DFT results

transition-state theory on r2SCAN+rVV10 run on Mo(110) (clean surface), reaction [C5H13O2Si]* + Mo(CO)6 → [C5H13O2Si]Mo(CO)5* + CO at a full inhibitor layer of trimethoxy(propyl)silane (bound by Si(nPr)(OMe)3 → SiC5H13O2* + CH2O* + ½ H2; 2.0 per nm²), 1.54 nm² surface unit cell, gas-phase pressure of 10 Pa (remark: not checked against measurements; from a constrained structure, not a true saddle; the top may be a constrained point on the way into the layer; with estimated vibrations) finished: lg(r_net / s⁻¹) per site, competing pathways excluded, T = 150 °C = -4.5, lg(r_net / s⁻¹) per site, competing pathways excluded, T = 250 °C = -4.2, lg(r_net / s⁻¹) per site, competing pathways excluded, T = 350 °C = -4.8
transition-state theory on HSE06-D3(BJ)//r2SCAN+rVV10 run on amorphous Al2O3 with 7.2 OH per nm², reaction O-H* + SiMe3(NEt2) → O-SiMe3* + HNEt2 (SiMe3(NEt2) = (diethylamino)trimethylsilane), 1.11 nm² cell, gas at 10 Pa (remark: r2SCAN+rVV10 missed its lab check on sticking probabilities; one patch of a glass that a learned potential made; the slab has a lower form) finished: lg(r_net / s⁻¹) per site, competing pathways excluded, T = 150 °C = -3.1, lg(r_net / s⁻¹) per site, competing pathways excluded, T = 250 °C = -3.2, lg(r_net / s⁻¹) per site, competing pathways excluded, T = 350 °C = -3.3, lg(r_net / s⁻¹) per site, competing pathways excluded, T = 450 °C = -3.3